{"formula": "CsTi2Ir8Sb2", "sg": "P4/mmm", "xc": "r2SCAN", "mean atomic volume [Å³/atom]": 19.4}